Computed values

According to DFT-PBE, strontium titanium oxide in Imma has a maximum distance from Ti to its first-shell neighbors of 1.974 Å. According to DFT-r2SCAN, Sc<sub>2</sub>YAlO<sub>6</sub> (scandium yttrium aluminum oxide) in P-6m2 (at 16 GPa) has a theoretical minimum direct band gap of 4.165 eV.